Simulation summary

At the rev-vdW-DF2 level, SiBr₂I* → SiBr₂* + I* on the Si-terminated Mo₅Si₃(110) surface (remark: further bonds break past the saddle) shows a transition-state Si–I bond length for the bond being broken of 3.19 angstrom, a magnitude of the imaginary frequency at the transition state in the rigid-slab approximation of 51 1/cm, a net QTAIM charge on the adsorbate in the transition state of -0.71 e and a zero-point vibrational energy correction to the forward reaction barrier of -0.01 eV. According to rev-vdW-DF2, SiI₃OCH(CH₃)₂(ads) → SiI₂OCH(CH₃)₂(ads) + I(ads) on C54-TiSi₂(131) (Si/Ti termination, a < b < c) (remark: it probably has a faster way to split) has a transition-state Si–I bond length for the bond being broken of 3.16 angstrom, a magnitude of the imaginary frequency at the transition state in the rigid-slab approximation of 25 1/cm, a net QTAIM charge on the adsorbate in the transition state of -0.98 e and a zero-point vibrational energy correction to the forward reaction barrier of 0.00 eV.